With Stillinger-Weber (force field), we obtain for ZnCdHg₈S₄Se₆ (C222) a V/N of 26.3 Å^3/atom.

Calculations on a N dopant on an O site (site 2 of 4) in Na₂BSO₄F₃ (P1̄) (6.25% N) with r2SCAN+D3(BJ) yield a total spin magnetic moment of the cell of 1 μB and a maximum site-projected spin moment of 0.522 μB.

Calculations on Ta₂W₂C₃Si (C2/m) with PET-MAD-S 1.6 (machine-learned potential) yield a B0 of 258 GPa.

With CHGNet 0.3.0 (machine-learned potential), we obtain for Mn₃Pt(111) (Pm3̄m) (4.1 Å film) a surface energy per unit area of 1.07 J/m².

With r2SCAN-L, we obtain for an Au dopant on a Pd site (site 2 of 7) in Pt₃Pd₁₃ (Amm2) (1 in 26) an electronic density of states near the Fermi level (within about 0.4 eV) of 1.644 states/eV per atom.

Calculations on Ta₃Nb₂VC₆ (C2/m) with r2SCAN+SOC yield an electronic density of states near the Fermi level (within about 0.4 eV) of 0.388 states/eV per atom.

With HISS, we obtain for a neutral Zn vacancy in Ca3Pt7Zn2 (C2/m) (36-atom cell) an electronic density of states near the Fermi level (within about 0.4 eV) of 0.375 states/eV per atom.

With HSE12, we obtain for the (100) surface of AgHg2BSe4 (I-4) (11.5 Å film) a calculated band gap of 1.40 eV.

With GGA-PBEsol, we obtain for a Pd dopant on an Au site (next to 6 Al and 3 Sc) in ScAuAl (P6̄2c) (1 in 12) a substitution energy of -0.52 eV.

With LC-ωPBE, we obtain for a neutral O vacancy (next to 2 Mg, 1 Sn and 1 Zn) in Mg₃ZnSn₂O₈ (Imm2) (28-atom cell) a calculated largest Eg near the Fermi energy of 7.630 eV and a calculated E_LUMO − E_HOMO of 7.630 eV.

With GGA-PBEsol, we obtain for a Si dopant on an Al site (next to 6 Al, 2 Co, 2 Ir and 4 Ni) in IrCoNi₄Al₆ (Fmm2) (1 in 12) (remark: doubtful: it relaxed to a cell whose proportions differ from the given one's by over 8%) an electronic density of states near the Fermi level (within about 0.4 eV) of 0.485 states/eV per atom.

With vdW-DF3-opt1, we obtain for Cl substituting for Se (site 4 of 5) in Sn4Ge4S3Se5 (Pm) (1 in 10) a substitution energy of -0.22 eV.

Calculations on SnSi₂Ge₃ (C2/m) with SevenNet-0 (machine-learned potential) yield a Debye temperature from elastic constants of 224.2 K.

With r²SCAN, we obtain for La₂YO₃ (P3̄m1) a V/N of 15.9 Å^3/atom.

Calculations on PdCu₅Zn₆ (Cmmm) with SG4 (remark: doubtful: it includes the strain energy of another functional's geometry) yield an enthalpy of formation of -0.17 eV per atom.

With GGA-PBEsol, we obtain for a neutral Ga vacancy (site 1 of 2) in CaGa₄ (P1̄) (25-atom cell) an electronic density of states near the Fermi level (within about 0.4 eV) of 0.295 states/eV per atom.

Calculations on Cs₂NaFeH₆(112̄0) (P3̄m1) (6.2 Å film) with HSE (remark: doubtful: it includes the strain energy of another functional's geometry) yield a surface energy per unit area of -0.02 J/m².

Calculations on a neutral Mn vacancy in YMnRuC2 (I-4m2) (25-atom cell) with DFT-LDA yield an electronic density of states near the Fermi level (within about 0.4 eV) of 0.496 states/eV per atom, a total spin magnetic moment of the cell of 0.001 μB and a maximum site-projected spin moment of 0.000 μB.

Calculations on Ba₂AuO₂I(112̄0) (R3̄m) (6.5 Å film) with sX-LDA yield a VBM depth below vacuum of 4.94 eV.

Calculations on CaNi₂P₄(010) (Fddd) (6.9 Å film) with r2SCAN+rVV10 yield an electronic density of states near the Fermi level (within about 0.2 eV) of 0.374 states/eV per atom.

Calculations on Sc₆O₅(010) (C2/m) (9.4 Å film) with HSE yield an electron work function of 2.86 eV.

With DFT-LDA, we obtain for a Co dopant on a Si site (site 3 of 3) in Si₄GeSn₃ (Pmm2) (1 in 16) an electronic density of states near the Fermi level (within about 0.4 eV) of 0.202 states/eV per atom.

With r²SCAN, we obtain for a La dopant on a Th site (4-fold site) in Th₃N₄ (R3̄m) (1 in 21) a substitution energy of 2.03 eV.

With PET-MAD-S 1.6 (machine-learned potential), we obtain for a P dopant on an As site (next to 3 As, 2 Mo and 1 V) in VMoAs₄ (Cm) (1 in 24) a substitution energy of -0.32 eV.

Calculations on YNb₂Ru₃ (P4/mmm) with PET-OMAD-S (machine-learned potential) yield a B0 of 163 GPa.

Calculations on Zr₂Co₂Al(010) (Immm) (10.4 Å film) with HISS yield an electron work function of 3.76 eV.

Calculations on a slab model of the (101̄0) surface of La₃RhNi₂Sn₃ (about 13 Å thick (on the ordered crystal's own axes), with Y for the outermost La) with r²SCAN yield an electronic density of states near the Fermi level (within about 0.2 eV) of 0.513 states/eV per atom.

Calculations on Hf₃GaO (Cmcm) with SevenNet-l3i5 (machine-learned potential) yield an enthalpy of formation of -1.27 eV per atom.

Calculations on HgZn₃S₃Se(112̄0) (R3m) (3.9 Å film) with PET-MAD-S 1.6+D3(BJ) (machine-learned potential) yield a surface energy per unit area of 0.45 J/m².

Calculations on a Ca dopant on a Cu site in SrCu₂O₃ (Cmmm) (1 in 12) with DFT-LDA yield an electronic density of states near the Fermi level (within about 0.4 eV) of 0.312 states/eV per atom.

Calculations on V₃Al(110) (Fm3̄m) (6.4 Å film) with r²SCAN yield an electronic density of states near the Fermi level (within about 0.2 eV) of 1.030 states/eV per atom.

Calculations on a Br dopant on an I site in a sheet of CdI₂ (1 in 24) with DFT-LDA yield a conduction band minimum below the vacuum level of 3.97 eV.